Simulation summary

compound	symmetry	case	functional	remark	result
lone Fe adatom on stepped Au(111) at the B step (triangular microfacet)	-	-	transition-state theory on r2SCAN+rVV10	this method missed its lab check on barriers	rate per path of descending the step by a hop (25 °C) 30000 s⁻¹; rate per path of descending the step by a hop (100 °C) 1.2e+06 s⁻¹; rate per path of descending the step by a hop (250 °C) 8.5e+07 s⁻¹; rate per path of descending the step by a hop (400 °C) 8.9e+08 s⁻¹
amorphous Ga-Zn oxide (Ga:Zn = 1:2)	-	Zn atom (bonded to 4 O; 3.65 Å from the defect) at interstitial H (charge -1; as a hydroxyl; nearest metals Zn at 2.4 Å, Zn at 2.4 Å, Zn at 2.4 Å, Zn at 2.7 Å and Ga at 2.9 Å)	DFT (r2SCAN)	such values missed their lab check; a learned potential made the glass; it may ionize in a larger cell; metals trap two of the electrons, and in HSE06 such forms are almost never as stable as charge +1; includes a lasting rearrangement of the glass	quadrupole coupling C_Q of ⁶⁷Zn 30.1 MHz; field-gradient asymmetry η 0.61
subsurface interstitial O under the Sc-terminated ScSi(010) surface	-	axes c < a < b, the most weakly bound atom of an adsorbed layer of 5.2 O atoms/nm² (3 per cell), with the others left on the surface, most stable site 2.15 to 4.3 Å deep	rev-vdW-DF2	metastable, as a structure with a displaced host atom lies lower	vibrational frequency of O in the fixed host (lowest of three modes) 321 cm⁻¹; vibrational frequency of O in the fixed host (middle of three modes) 346 cm⁻¹; vibrational frequency of O in the fixed host (highest of three modes) 397 cm⁻¹
beta-gallium oxide	C2/m, monoclinic	point defect Pt_Ga, charge 0, spin 1/2, on the Ga site with 6 O at a mean 2.00 Å, about C1 symmetry, nucleus: Ga with 6 O at 1.93 to 2.13 Å, 3.13 Å from the atom with the most spin	DD-PBE0 on HSE06 geometries	the isotropic part lacks core polarization	isotropic ⁶⁹Ga hyperfine coupling a -16.6 MHz; axial ⁶⁹Ga hyperfine coupling b (A∥ = a + 2b) 0.22 MHz
rutile SnO2	P42/mnm	Tc on Sn's site, in its lowest form at each charge	hybrid DFT (HSE06)	the supercell may bias an open shell's anisotropy; not checked against measurements	lowest principal value of the elastic dipole (positive if it expands the crystal) (charge 0) -4.0 eV; middle principal value of the elastic dipole (positive if it expands the crystal) (charge 0) -3.9 eV; highest principal value of the elastic dipole (positive if it expands the crystal) (charge 0) -3.5 eV
fully strained Si0.5Ge0.5 on Si(001)	-	Ge atom (bonded to 3 Si at 2.40 to 2.66 Å and 1 Ge at 2.45 Å; 2.1 Å from the defect's centre; 6.6 Å into the Si0.5Ge0.5 from the interface) at a Ge vacancy (charge -2; 7.8 Å into the Si0.5Ge0.5 from the interface) in a stack	HSE06 ΔSCF	atoms' shifts narrowly missed their lab check; one small model of the interface	core-level Ge 2p binding-energy shift (relative to the same atom without the defect) -0.87 eV
the reaction Si2H6* → 2 SiH3* on Si-terminated PtSi(011) (axes b < a < c) precovered with 5.1 F per nm²	-	1.58 nm² cell	optB88-vdW//rev-vdW-DF2	not checked against measurements; it may split as it lands	reaction energy (each species adsorbed separately) -0.43 eV
Ru(Me-amd)2(CO)2 adsorbed on Al-terminated RuAl(100) precovered with 14.9 Al per nm²	-	1.61 nm² cell, Me-amd: N,N'-dimethylacetamidinate	optB88-vdW//rev-vdW-DF2	the same calculation in rev-vdW-DF2 missed its lab check on clean surfaces; the surface itself rearranges; the layer is metastable; it binds differently on the clean surface	change in adsorption energy from the clean surface (positive if weaker) -0.10 eV
amorphous indium-gallium oxide (1:5 In:Ga)	-	Ga atom (neighbours O at 1.85, 1.85, 1.87 and 1.87 Å; nearest metal Ga at 3.07 Å; 2.13 Å from the defect) at an O vacancy (charge +2; the missing O was bonded to 3 Ga; nearest metals Ga at 1.6 Å, Ga at 2.0 Å, Ga at 2.1 Å, In at 2.9 Å and Ga at 3.6 Å)	DFT (r2SCAN)	such values missed their lab check; a learned potential made the glass	quadrupole coupling C_Q of ⁷¹Ga 24.9 MHz; field-gradient asymmetry η 0.04
diamond (carbon)	-	point defect Zn_C, charge +1, spin 3/2, about Td symmetry, nucleus: C with 4 C at 1.53 to 1.54 Å, 3.72 Å from the atom with the most spin, mean of 12 alike	hybrid DFT (HSE06)	-	principal ¹³C hyperfine value (smallest in size) 0.87 MHz; principal ¹³C hyperfine value (middle in size) 0.99 MHz; principal ¹³C hyperfine value (largest in size) 2.62 MHz; core-polarization part of the isotropic ¹³C hyperfine coupling -0.43 MHz
Si-O bond-breaking step in wet etching of Ga silicate by aqueous HF plus H3O⁺ (cluster model Si(OH)3-OGa(OH)2(H2O))	-	1 M pre-complexed etchant, +3 explicit H2O, associative route	LC-ωPBE-D3(BJ)/SMD//B3LYP-D4	this method missed its lab check; the change with temperature is unreliable; the metal has fewer neighbors than in many solids, so may react far more easily than its film; the metal may hold too few waters; forms with a further bridge, which can be much lower, were left out	log10 of the Eyring rate per bond in s⁻¹ (80 °C, 1 mol/L of preassociated etchant) 5.1
protolytic elimination of C2H6 from Al(C2H5)2F + HF to form Al(C2H5)F2 in the gas phase	-	-	ωB97M-V//ωB97X-D3(BJ)	this method missed its lab check on activation energies	activation enthalpy at 298 K (from separated reactants, singlet path) -26.5 kJ/mol
h-BN	P63/mmc	Al on B's site next to Be on B's site, at the measured lattice, charge +1, spin 1, about C1 symmetry, nucleus: B with 3 N at 1.42 to 1.44 Å, 1.42 Å from the atom with the most spin	PBEsol on HSE06 geometries	-	isotropic ¹¹B hyperfine coupling a -8.16 MHz; axial ¹¹B hyperfine coupling b (A∥ = a + 2b) 1.52 MHz; quadrupole coupling eQVzz/h of ¹¹B 3.58 MHz; net spin on the atom (in its Voronoi cell) 0.006 electrons
AlH2(acac)/Co(0001) adsorption system	-	acac: acetylacetonate	rev-vdW-DF2	some starts fell apart, so it may be short-lived	shortest bond from adsorbate Al to surface Co 2.39 Å; shortest bond from adsorbate C to surface Co 2.01 Å; shortest bond from adsorbate O to surface Co 2.12 Å; shortest bond from adsorbate H to surface Co 1.57 Å; longest C-C bond length within the adsorbate 1.52 Å; longest Al-O bond length within the adsorbate 1.90 Å
baddeleyite (zirconia)	-	Ca_Zr–V_O complex, global-minimum configuration found for each charge state	DD-r2SCAN	not checked against measurements	relaxation volume (charge -1, Fermi level at the valence band top) 6.8 Å³; relaxation volume (charge -1, Fermi level at the conduction band bottom) 6.5 Å³
NiSi	Pnma	free-standing 1.11 nm thick (001) film, 16 atomic layers, both faces Si-terminated and cut 0.59 Å above the next Ni layer, with 5.9 H atoms/nm² adsorbed in an ordered layer on the top face, 300 K, current along [100]	PBEsol on rescaled r2SCAN geometries	not checked against measurements	ballistic conductance per width (Fermi level shifted by -0.2 eV) 5.19 G₀/nm; ballistic conductance per width (Fermi level shifted by -0.1 eV) 5.02 G₀/nm; ballistic conductance per width (Fermi level shifted by +0.1 eV) 6.17 G₀/nm; ballistic conductance per width (Fermi level shifted by +0.2 eV) 6.27 G₀/nm
3C-silicon carbide	-	point defect Mg_Si, 3C phase, S = 3/2 center with net charge +1 e, local symmetry close to Td	r2SCAN on HSE06 geometries	-	net spin on all the C atoms 2.79 electrons; net spin on all the Mg atoms 0.15 electrons; net spin on all the Si atoms 0.06 electrons
bixbyite indium oxide	Ia-3, cubic	Ga_In–N_O complex, charge +2, spin 1/2, on the In site with 6 O at a mean 2.19 Å, about C1 symmetry, nucleus: In with 5 O at 2.10 to 2.17 Å, 3.04 Å from the atom with the most spin	hybrid DFT (HSE06)	the isotropic part lacks core polarization	isotropic ¹¹⁵In hyperfine coupling a -23.0 MHz; axial ¹¹⁵In hyperfine coupling b (A∥ = a + 2b) 3.80 MHz
In-Ga-Zn oxide (amorphous, 10:1:1 metal atomic ratio)	-	In atom (neighbours O at 2.03, 2.22, 2.29 and 2.30 Å; nearest metal In at 3.06 Å; 3.48 Å from the defect) with the most spin in its sphere at an O vacancy holding one H (charge 0; as H on metal; the missing O was bonded to 2 In and 1 Ga; nearest metals Ga at 2.1 Å, In at 2.4 Å, In at 2.8 Å, In at 3.2 Å and In at 3.5 Å)	LAK on r2SCAN geometries	a learned potential made the glass; it may ionize in a larger cell; this form is never the stable one in HSE06	net s spin on the atom (in its PAW sphere) 0.205 electrons; net p spin on the atom (in its PAW sphere) 0.095 electrons; net d spin on the atom (in its PAW sphere) -0.008 electrons
oxidative addition reaction IrH(PF3)3 + H2O → IrH2(OH)(PF3)3 in the gas phase	-	-	ωB97X-D3(BJ)	-	Hirshfeld charge on the Ir in the first reactant -0.23 e; O-H distance (reacting bond in the second reactant) 0.96 Å; O-H Mayer bond order (reacting bond in the second reactant) 1.00; Hirshfeld charge on the O in the second reactant -0.33 e
monoclinic HfO2(-111) fluorinated to 18.3 F atoms/nm²	-	surface Hf atom (bonded to 4 F and 4 O; 2.2 Å below the adsorbate-free surface's top heavy atom) beside intact adsorbed H2S, adsorbed at an areal density of 0.76/nm²	r2SCAN ΔSCF on r2SCAN+rVV10 geometries	its lab check passed, but had no case like this; the surface is metastable, as it has a lower form; a bond of the surface opens; less sure for a transition metal in a compound	core-level Hf 4f7/2 binding-energy shift (relative to the substrate's own line) 1.00 eV; initial-state part of the Hf 4f7/2 shift (relative to the substrate's own line) 0.67 eV; final-state (screening) part of the Hf 4f7/2 shift (relative to the substrate's own line) 0.33 eV
clean Rh(111)	-	ordered monolayer of the carboxylic acid C13H10O2 (R-COOH → RCOO* + ½ H2, R = biphenyl-4-yl), areal density 4.02 nm⁻², 2-molecule supercell	r2SCAN+rVV10 on rev-vdW-DF2 geometries	this kind of calculation missed its lab check; such changes were mostly too negative	change in work function on coating -1.71 eV
aqueous cleavage of the Si-H bond of SiH-H on an edge of a ten-atom cage cut from silicon and capped with H, as on a (100) face (a cluster model of silicon) by acid hydrolysis with H3O⁺	-	direct mechanism with no adduct intermediate, 3 additional explicit waters, etchant concentration 1 mol/L	LC-ωPBE-D3(BJ)/SMD//B3LYP-D4	this method missed its lab check; probably too high, as the hydronium must stay beside the bond	Gibbs energy barrier at 25 °C (largest rise from the reactants or any minimum reached first) 131.9 kJ/mol; log10 of the Eyring rate per bond in s⁻¹ (25 °C, 1 mol/L of etchant) -10.3
otherwise clean GaAs(110) under −3.0% in-plane strain	-	reaction H* + H* → H2(g) (recombinative desorption) at two bonded surface atoms (Ga-H and As-H), lateral cell area of 1.27 nm²	ωB97M-V//r2SCAN+rVV10	r2SCAN+rVV10 missed its lab check on barriers; a higher saddle may lie on the way	activation barrier 1.60 eV; reverse barrier (from the adsorbed products) 1.52 eV